Simulation summary

Within CCSD(T)//PBE0-D3(BJ), the gas-phase reaction SnF → Sn + F (remark: spin-orbit coupling is treated only roughly) is found to have an enthalpy of bond dissociation at 298 K of 457.5 kJ/mol.